Calculations on a polar Pca2_1 Hf0.5Zr0.5O2(001) slab between the N faces of two VN(111) electrodes shorted together (8 cation planes thick, ordered alloy, rock-salt VN strained to fit the film, abrupt single-domain model, polarization counted from cubic fluorite, at the interface that the polarization points toward) with r2SCAN+rVV10 (remark: not checked against measurements; an electrode reconstructed; the film reconstructed here) yield an areal density of contacts between oxygen in the film and vanadium in the electrode of 5.0 per nm², a min. contact length (film O to electrode V) of 1.92 angstrom, an avg. contact length, film O to electrode V of 2.03 angstrom, an areal density of contacts between hafnium in the film and nitrogen in the electrode of 5.0 per nm², a closest Hf(film)···N(electrode) contact of 2.16 angstrom and a ⟨d⟩ of Hf(film)–N(electrode) contacts of 2.26 angstrom. Calculations on a short-circuited thin-film capacitor of (001)-oriented P4mm KNbO3 contacted by the VO2 planes of two SrVO3(001) electrodes (17 cation planes thick, ending in KO, cubic perovskite SrVO3 strained to fit the film, abrupt single-domain model, at the interface that the polarization points toward) with r2SCAN+rVV10 (remark: not checked against measurements) yield an areal density of contacts between oxygen in the film and vanadium in the electrode of 6.3 per nm², a min. contact length (film O to electrode V) of 1.95 angstrom, an avg. contact length, film O to electrode V of 1.95 angstrom, an areal density of contacts between potassium in the film and oxygen in the electrode of 25.4 per nm², a closest K(film)···O(electrode) contact of 2.76 angstrom and a ⟨d⟩ of K(film)–O(electrode) contacts of 2.76 angstrom. Calculations on a ferroelectric orthorhombic (Pca2_1) HfO2 (001) film sandwiched between short-circuited VO2-terminated SrVO3(001) electrodes (8 cation planes thick, cubic perovskite SrVO3 strained to fit the film, abrupt single-domain model, polarization counted from cubic fluorite, at the interface that the polarization points toward) with r2SCAN+rVV10 (remark: not checked against measurements; the electrode is strained by up to 7.2%; an electrode reconstructed) yield an areal density of contacts between oxygen in the film and vanadium in the electrode of 7.6 per nm², a min. contact length (film O to electrode V) of 1.99 angstrom, an avg. contact length, film O to electrode V of 2.00 angstrom, an areal density of contacts between hafnium in the film and oxygen in the electrode of 22.9 per nm², a closest Hf(film)···O(electrode) contact of 2.24 angstrom and a ⟨d⟩ of Hf(film)–O(electrode) contacts of 2.38 angstrom. Calculations on a shorted capacitor of tetragonal (P4mm) BaTiO3 (001) between V(001) electrodes (16 cation planes thick, ending in TiO2 below and BaO above, bcc V strained to fit the film, abrupt single-domain model, polarized away from the top interface, at the interface that the polarization points toward) with r2SCAN+rVV10 (remark: not checked against measurements; the electrode is strained by up to 5.9%) yield an areal density of contacts between oxygen in the film and vanadium in the electrode of 12.7 per nm², a min. contact length (film O to electrode V) of 1.93 angstrom, an avg. contact length, film O to electrode V of 1.93 angstrom, an areal density of contacts between titanium in the film and vanadium in the electrode of 31.8 per nm², a min. contact length (film Ti to electrode V) of 2.76 angstrom and an avg. contact length, film Ti to electrode V of 2.89 angstrom.